DFT results

crystal & space group & case & functional & remark & E$_{form}$ [eV] \\
\hline
GaAl3B2As6 & Cm & neutral B vacancy (site 2 of 2), 36-atom cell, from the pure elements & SevenNet-0 (machine-learned potential) & - & -0.02 \\
ordered Hf$_{0.5}$Zr$_{0.5}$O$_{2}$ & Cmmm & neutral O$_{i}$ center, 24-atom cell, μ$_{i}$ = μ$_{i}$(pure element) & PBEsol & - & 1.11 \\
ordered Sn$_{0.25}$Ge$_{0.5}$Si$_{0.25}$O$_{2}$ & Cmm2 & neutral V$_{O}$ center (next to 2 Ge and 1 Sn), 24-atom cell, μ$_{i}$ = μ$_{i}$(pure element) & MACE-MPA-0 (machine-learned potential) & - & 4.54 \\
ordered W$_{0.75}$Mo$_{0.25}$SeTe & P3m1 & neutral V$_{Te}$ center (site 4 of 4), 36-atom cell, μ$_{i}$ = μ$_{i}$(pure element) & TPSS & doubtful: it includes the strain energy of another functional's geometry & 2.45 \\